First-principles data

Calculations on a ruthenium interstitial in diamond cubic Si (charge +1, spin 1/2, about D2d symmetry, nucleus: Si with 4 Si at 2.33 to 2.36 Å, 4.8 Å from the atom with the most spin, mean of 4 alike) with PBEsol on HSE06 geometries yield a spin density integrated over the atom's Voronoi cell of 0.003 electrons. Calculations on a Zn atom (bonded to 4 O; 3.96 Å from the defect) at interstitial H (charge +1; as a hydroxyl; nearest metals Zn at 2.4 Å, Zn at 2.5 Å, Zn at 2.5 Å, Zn at 2.6 Å and Zn at 2.6 Å) in amorphous gallium zinc oxide with an atomic Ga:Zn ratio of 1:5 with HSE06 on r2SCAN geometries (remark: such values missed their lab check; a learned potential made the glass) yield a ⁶⁷Zn NMR quadrupolar coupling parameter C_Q of 24.5 MHz. Calculations on the reaction O-H* + MoF6 → O-MoF5* + HF on OH-terminated amorphous Ta2O5 (4.7 OH nm⁻²) (1.27 nm² cell) with r2SCAN+rVV10 (remark: not checked against measurements; one patch of a glass that a learned potential made; other bonds change too; the slab has a lower form) yield a reaction energy to the adsorbed products, relative to the separated reactants of -1.87 eV, a ΔE, separated reactants → separated products of -1.31 eV and a reaction energy for desorption of the gaseous product of 0.56 eV. Calculations on titanium-site copper in rutile (TiO2) (charge -1, spin 1, about D2h symmetry, nucleus: Cu with 6 O at 1.99 Å, part of the defect and with the most spin) with DFT-HSE06 (remark: transition-metal guests' couplings missed their lab check; the orbital term is left out, and may be large) yield a ⁶³Cu anisotropic hyperfine constant b (A∥ = a + 2b) of -19.0 MHz. With HISS, we obtain for N-doped amorphous Ga-Zn-O (one N_O, Ga:Zn = 1:2) (at an O site originally bonded to Ga at 1.83 Å, Ga at 1.85 Å, Zn at 1.99 Å, Fermi level at the conduction band minimum, against ½N2 and ½O2) (remark: a learned potential made the glass; not checked against measurements, and a related check on crystals missed; a single hole may be bound too weakly; one site in one model) a formation energy in charge state 0 of 4.91 eV. With RPBE//rev-vdW-DF2, we obtain for the reaction 1/5 Mo3Si(s) + MoBr4(g) → 8/5 MoBr2(s) + 1/5 SiBr4(g) (remark: this method missed its lab check, putting depositions too far uphill) a ΔEel for the reaction of -0.94 eV, a ΔG_rxn (200 °C, each gas at 1 bar) of 0.06 eV, a ΔG_rxn (300 °C, each gas at 1 bar) of 0.26 eV and a ΔG_rxn (400 °C, each gas at 1 bar) of 0.45 eV. With B2GP-PLYP-D3(BJ)//ωB97X-D3(BJ), we obtain for dissociative electron capture by gaseous VO(OH) to give V(OH) + O⁻ (remark: not checked against measurements) a reaction threshold energy from thermochemistry at 0 K of 5.28 eV. With LAK on r2SCAN geometries, we obtain for an O atom (neighbours Ga at 1.91 Å (which has 4 O), Ga at 1.96 Å (5 O), Ga at 1.97 Å (3 O), In at 2.47 Å (6 O); 3.25 Å from the defect) at an O vacancy (charge 0; the missing O was bonded to 1 Ga and 3 Zn; nearest metals Ga at 1.5 Å, Zn at 1.5 Å, Zn at 2.6 Å, Zn at 2.7 Å and Ga at 3.6 Å) in glassy InGaZnO4 (remark: such values missed their lab check; a learned potential made the glass) a NQCC C_Q for ¹⁷O of -2.53 MHz and an asymmetry parameter η of the electric field gradient tensor of 0.85. Calculations on a Ga atom (bonded to 5 O at 1.82 to 1.99 Å) in amorphous In-Ga-Zn oxide (In:Ga:Zn = 1:2:1) (defect-free, quenched sample 1) with HSE06 on r2SCAN geometries (remark: such values missed their lab check; a learned potential made the glass) yield a ⁷¹Ga quadrupole coupling constant (C_Q) of -16.1 MHz. With PBEsol on HSE06 geometries, we obtain for an oxygen interstitial adjacent to a hydrogen interstitial in beta-Si3N4 (P63/m, hexagonal) (charge 0, spin 1/2, about C1 symmetry, nucleus: Si with 4 N at 1.72 to 1.76 Å, 2.82 Å from the atom with the most spin) (remark: this charge is never the stable one) a spin density integrated over the atom's Voronoi cell of 0.003 electrons. With LAK, we obtain for Zr5ZnSn3 (P63/mcm) (r2SCAN structure) a ballistic conductance per unit area across the (0001) plane of 0.510 ×10¹⁵ S/m², a ballistic conductance per unit area across the (10-10) plane of 0.222 ×10¹⁵ S/m², a ballistic conductance per unit area across the (11-20) plane of 0.225 ×10¹⁵ S/m² and a ballistic conductance per unit area across the (10-11) plane of 0.438 ×10¹⁵ S/m². Calculations on Nb at the bcc Mo Σ5 (210)[001] symmetric tilt GB (one solute atom per 0.89 nm²) with DFT-r2SCAN (remark: only its sign was checked against measurements) yield a Rice-Wang strengthening energy per solute atom (positive = strengthening, negative = embrittling), solute left at its as-cleaved site of 0.06 eV and a change in work of separation per unit area (solute left in its as-cleaved position) of 0.01 J/m². With binary-encounter-Bethe (BEB) theory on Hartree-Fock orbitals with an ωB97M-V threshold, we obtain for gaseous BMe2(OiPr) (name: isopropoxydimethylborane) (remark: not checked against measurements) a peak electron-impact total ionization cross section (TICS) of 16.7 Å² and an energy of the electron-impact ionisation cross-section maximum of 78 eV. With DFT-r2SCAN, we obtain for an O atom (bonded to 1 In, 1 Ga and 1 Zn; to 2 In, 1 Ga and 1 Zn without the defect; 1.43 Å from the defect) at interstitial H (charge -1; as a hydroxyl; nearest metals Ga at 2.4 Å, Ga at 2.4 Å, In at 2.6 Å, In at 2.6 Å and Ga at 3.0 Å) in a-InGaZnO (In:Ga:Zn = 1:3:2) (remark: not checked against measurements; a learned potential made the glass; it may ionize in a larger cell; metals trap two of the electrons, and in HSE06 such forms are almost never as stable as charge +1; without the cell's charged background, about 0.2 eV higher per unit of positive charge; with the core hole its sign may differ) an initial-state oxygen 1s core-electron binding energy minus its mean value in the film without defects of 0.30 eV and an initial-state chemical shift of the O 1s XPS binding energy from the same atom's defect-free value of -0.08 eV. With B2GP-PLYP-D3(BJ)//ωB97X-D3(BJ), we obtain for gaseous SiF3(NH2) (name: aminotrifluorosilane) (remark: not checked against measurements; the ion is at best metastable; a dipole-bound anion wouldn't show in this basis) an adiabatic electron affinity of -0.88 eV. With r2SCAN + T-matrix and Boltzmann transport, we obtain for a nitrogen interstitial in MgO (Fm-3m, cubic) (charge -1, no free-carrier scattering, 1e20 defects/cm³) (remark: this method missed its lab check on dopants that give free carriers; the defect's scattering is probably a little low; rough, as an atom is too loosely held to be harmonic) a ⟨τph-def⁻¹⟩ at 2 THz (IFC perturbation only) of 13 ns⁻¹, a ⟨τph-def⁻¹⟩ at 3 THz (IFC perturbation only) of 290 ns⁻¹, a ⟨τph-def⁻¹⟩ at 4 THz (IFC perturbation only) of 130 ns⁻¹, a ⟨τph-def⁻¹⟩ at 6 THz (IFC perturbation only) of 140 ns⁻¹, a ⟨τph-def⁻¹⟩ at 8 THz (IFC perturbation only) of 200 ns⁻¹ and a ⟨τph-def⁻¹⟩ at 12 THz (IFC perturbation only) of 220 ns⁻¹.